{"formula": "free-standing (101) slab of polar orthorhombic (Pca21) HfO2 with 12 cation layers", "case": "polarization along c, 1 OH⁻ adsorbed on the positive surface and 1 H⁺ on the negative surface per 36 Å² cell", "xc": "r²SCAN+rVV10", "remark": "not checked against measurements", "mean bond length in cation layer 1 (counted from the polarization's positive face) [Å]": 2.071, "mean bond length in cation layer 2 (counted from the polarization's positive face) [Å]": 2.159, "mean bond length in cation layer 3 (counted from the polarization's positive face) [Å]": 2.141, "mean bond length in cation layer 4 (counted from the polarization's positive face) [Å]": 2.133, "mean bond length in cation layer 5 (counted from the polarization's positive face) [Å]": 2.132, "mean bond length in cation layer 6 (counted from the polarization's positive face) [Å]": 2.131}